Computed values

Formula & Symmetry & Case & Functional & Remark & Result \\
\hline
RuCoGa$_{2}$(110) surface & Fm$\bar{3}$m, cubic & 8.3 Å thick film & HSE12s & - & calculated band gap 0.0 eV \\
In$_{2}$B$_{25}$P$_{27}$ & R3m, rhombohedral & far configuration & PBEsol & - & calculated largest energy gap near the Fermi level 0.764 eV; calculated E$_{LUMO}$ − E$_{HOMO}$ 0.764 eV \\
Be$_{2}$Zn$_{3}$Se$_{5}$(11$\bar{2}$0) surface & R3m, rhombohedral & 7.7 Å thick film & vdW-DF2 & - & electron affinity 4.0 eV \\
Bi$_{2}$Sb$_{2}$STe$_{5}$ & P2/m, monoclinic & isolated sheet, 1L & HSE06+D3 & - & ionization energy 5.4 eV \\
Ta$_{3}$NbMn$_{2}$In$_{2}$ & I4/mmm, tetragonal & - & MACE-MPA-0 (machine-learned potential) & - & polycrystalline transverse sound velocity 1.729 km s⁻¹; Debye temperature (elastic) 225.8 K \\
PtSbSe & P3m1 & As substituting for Sb, 1 in 9 & r²SCAN & - & substitution energy 0.2 eV \\
iridium pernitride (IrN$_{2}$) & P2$_{1}$/c, monoclinic & Be incorporated on the Ir sublattice (Be$_\text{Ir}$), 1-in-12 replacement & r²SCAN & - & calculated E$_{LUMO}$ − E$_{HOMO}$ 0.000 eV \\
IrAlF6 & R-3 & neutral F vacancy, 32-atom cell, from the pure elements & PBEsol & - & energy of formation 4.8 eV \\
CrCoB & Fmmm, orthorhombic & - & HSE06 & - & electronic DOS in a window of about ±0.2 eV centered on the Fermi energy 0.272 states/eV per atom; spin polarization P close to the Fermi level -10.52 %; largest local magnetic moment (spin contribution) 1.839 μB \\
Pb$_{4}$Cd$_{3}$S$_{7}$ & Cm, monoclinic & neutral Cd-on-Pb antisite (Cd$_\text{Pb}$) (site 3 of 4), vs. pure elements, 42 atoms/cell & r²SCAN & - & energy of formation 0.0 eV \\
Ti2ZnO & Cmcm & (001) surface, 6.2 Å film & HSE06 & - & calculated band gap 0.0 eV \\
Ga$_{7}$P$_{4}$As$_{3}$ & Cm, monoclinic & neutral Ga-site vacancy (V$_\text{Ga}$) (site 6 of 7), 42 atoms per supercell & HSE06 & doubtful: the moment doesn't fit the electron count, so bands are partly filled on this k-mesh & calculated largest energy gap near the Fermi level 0.937 eV; calculated E$_{LUMO}$ − E$_{HOMO}$ 0.000 eV; total spin moment m$_{s}$ of the cell 1.5 μB; largest local magnetic moment (spin contribution) 0.340 μB \\
Pb$_{4}$SnSeTe$_{4}$(11$\bar{2}$0) surface & R$\bar{3}$m, rhombohedral & 4.5 Å thick film & HSE06 & - & electron affinity 3.3 eV \\
NbRh & Pmma, orthorhombic & - & LDA & - & electronic DOS in a window of about ±0.4 eV centered on the Fermi energy 0.901 states/eV per atom \\
Pd$_{3}$AuZn$_{4}$(110) surface & P4/mmm, tetragonal & 4.1 Å thick film & PBEsol & doubtful & WF 4.7 eV \\
Cs$_{2}$AgCoI$_{5}$Cl & Cm, monoclinic & - & HSE06 & - & formation enthalpy -1.0 eV per atom \\
EuZn$_{11}$ & I4$_{1}$/amd, tetragonal & - & PBEsol & - & elastic modulus C$_{13}$ 46.66 GPa; elastic modulus C$_{33}$ 174.6 GPa; elastic modulus C$_{44}$ 59.92 GPa; largest local magnetic moment (spin contribution) 6.763 μB; ν$_{H}$ 0.227 \\
Nb$_{3}$W$_{2}$Mo$_{3}$ & P$\bar{1}$, triclinic & - & r2SCAN+SOC & - & electronic DOS in a window of about ±0.2 eV centered on the Fermi energy 0.454 states/eV per atom \\
Sr$_{2}$Zn$_{3}$Al$_{5}$ & P$\bar{4}$m2, tetragonal & neutral Al-site vacancy (V$_\text{Al}$) (site 3 of 4), 30 atoms per supercell & r²SCAN & - & average outward movement of the atoms coordinating the defect site -0.132 angstrom; maximum host-atom displacement 0.149 angstrom \\
Ba3Pd2Cu2 & C2/m & - & PBEsol & - & bulk modulus B 37 GPa \\
Au5Ag & P-62m & (10-10) surface, 8.6 Å film & r2SCAN+SOC & doubtful: it includes the strain energy of another functional's geometry & specific surface energy 1.1 J m⁻² \\
SnGeBi$_{2}$Te$_{5}$ & R3m, rhombohedral & S incorporated on the Te sublattice (S$_\text{Te}$) (next to 6 Bi), 1-in-20 replacement & HSE06 & - & calculated largest energy gap near the Fermi level 0.265 eV; calculated E$_{LUMO}$ − E$_{HOMO}$ 0.265 eV \\
Pb$_{4}$Se$_{3}$Te(100) surface & Imm2, orthorhombic & 12.4 Å thick film & r²SCAN & - & calculated E$_{g}$ (direct) 1.074 eV \\
Cu2ZnCl4 & I-42m & - & PBEsol+U & - & calculated band gap 2.1 eV \\